{"formula": "Sb2SSeI2", "sg": "Pmn21", "case": "+2.4% strain applied along the [010] axis", "xc": "MACE-MPA-0+D3(BJ) (machine-learned potential)", "total energy per atom referenced to zero strain [meV per atom]": 1.372, "uniaxial stress σ (positive in tension) [GPa]": 0.582}
{"formula": "CdGeN2", "sg": "P3m1", "xc": "DFT (LDA)", "volume per atom [A^3/atom]": 13.3}
{"formula": "LaCo4B", "sg": "P6/mmm", "xc": "DFT (PBE)", "magnetization M [μ_B/atom]": 0.57, "lab value": "saturation moment per atom = 0.533 μB (CeCo4B type)"}
{"formula": "In3ScN4", "sg": "Pc", "case": "with the lattice vectors of In3AlN4", "xc": "DFT (r2SCAN)", "mean nearest-neighbour (NN) spacing [Å]": 2.077, "mean Sc-site bond distance (CN = 4) [Å]": 2.054}
{"formula": "YIn2N3", "sg": "C2/c", "case": "under biaxial strain of -4.5% in the (001) plane, other dimensions fixed", "xc": "DFT (PBEsol)", "remark": "doubtful", "reciprocal of the direction-averaged inverse hole effective mass [m₀]": 0.656}
{"formula": "LiAsO3", "sg": "R3m", "xc": "PBE+D3(BJ)", "remark": "doubtful", "formation energy per atom [eV per atom]": -1.17}
{"formula": "MoFeGe", "sg": "Pnma", "xc": "DFT (PBE)", "length of lattice vector a [Å]": 6.069, "b lattice parameter [Å]": 3.846, "c-axis length [Å]": 6.974}
{"formula": "tetragonal ZrAl3", "xc": "WC", "near-Fermi-level density of states (DOS, window half-width ≈ 0.2 eV) [states/eV per atom]": 0.272}
{"formula": "Mn4SiGe3", "sg": "R3", "xc": "PET-OMat-S (machine-learned potential)", "lowest Γ-point phonon frequency excluding acoustic modes (imaginary reported as negative) [1/cm]": 134.4}
{"formula": "K2ClBr", "sg": "R-3m", "xc": "BLYP", "low-frequency dielectric constant": 5.9}
{"formula": "SrWO4", "sg": "I41/amd", "xc": "DFT (PBE)", "formation energy per atom [eV per atom]": -2.67, "lab value": "SrWO4 (I41/a): formation enthalpy = -393 kcal/mol (298 K)"}
{"formula": "W3S4Se2", "case": "isolated sheet, isotropic in-plane strain of +4.5%", "xc": "GFN1-xTB (tight binding)", "theoretical minimum direct energy gap [eV]": 1.490}
{"formula": "Co15Al4", "sg": "P4/mmm", "case": "-1% biaxial strain in the (001) plane", "xc": "DFT (PBEsol)", "volume per atom [A^3/atom]": 11.2}
{"formula": "Hg4TeSe3", "sg": "P-43m", "xc": "DFT (PBEsol)", "remark": "without LO-TO splitting", "top zone-centre optical mode [1/cm]": 162}
{"formula": "TiNiGe2Si2", "sg": "C2", "xc": "DFT (r2SCAN)", "theoretical VBM–CBM gap [eV]": 0.00}
{"formula": "TiNbO4", "sg": "P-4m2", "case": "at 7.5 gigapascals", "xc": "DFT (PBE)", "volume strain εV [%]": -4.644}
{"formula": "Ni3Sn", "sg": "P63/mmc", "xc": "DFT (PBE)", "remark": "doubtful", "near-Fermi-level density of states (DOS, window half-width ≈ 0.2 eV) [states/eV per atom]": 0.581}
{"formula": "Ga2S2Te", "sg": "I41md", "case": "at 4 gigapascals", "xc": "DFT (PBEsol)", "volume per atom [A^3/atom]": 22.7}
{"formula": "In3AlO6", "sg": "Cm", "case": "at 4 gigapascals", "xc": "HSE06@PBE", "theoretical minimum direct energy gap [eV]": 3.250}
{"formula": "SnSi3", "sg": "P3m1", "case": "+1.2% strain applied along the [1-100] axis", "xc": "DFT (LDA)", "lowest Γ-point phonon frequency excluding acoustic modes (imaginary reported as negative) [1/cm]": 70.79}
{"formula": "Na2NiO6", "sg": "R-3", "xc": "PET-OMat-S (machine-learned potential)", "remark": "doubtful: it relaxed to a cell whose proportions differ from the given one's by over 8%; without LO-TO splitting", "top zone-centre optical mode [1/cm]": 971}
{"formula": "CdZn2O3", "sg": "I-4m2", "case": "biaxially strained by +1.5% in the (001) plane", "xc": "DFT (PBEsol)", "volume per atom [A^3/atom]": 13.2}
{"formula": "Hf2Sn3O10", "sg": "Cmmm", "xc": "DFT (PBE)", "reciprocal of the direction-averaged inverse hole effective mass [m₀]": 1.805, "GH [GPa]": 90.84, "Hill-averaged Young's modulus [GPa]": 234.2}
{"formula": "NaTm4CrO8", "sg": "Cmmm", "xc": "PBE+U", "formation energy per atom [eV per atom]": -3.14}